{"formula": "Sc₃Co₁₁B₄", "sg": "P6/mmm", "xc": "DFT (r2SCAN)", "shear modulus [GPa]": 92, "modulus of elasticity [GPa]": 239}
{"formula": "K₃HgInTeS₃", "sg": "P2₁/c", "xc": "hybrid DFT (HSE06)", "calculated energy gap [eV]": 2.33}
{"formula": "Mg₂SiS₄", "sg": "Fd-3m", "xc": "GW (G0W0@r2SCAN)", "calculated energy gap [eV]": 3.04}
{"formula": "GeSi₄H₂Cl", "sg": "C2/m", "xc": "the study of doping limits (r2SCAN+rVV10, against HSE06's band edges)", "n-type doping limit below the conduction band minimum [eV]": -0.18, "larger of the n-type and p-type doping limits [eV]": -0.18}